First-principles data

Q: What does HSE give for a (100) slab of Rb-Mg-Bi compound RbMgBi [P4/nmm] (12.4 Å thick film)?
A: The electron affinity is 2.81 eV.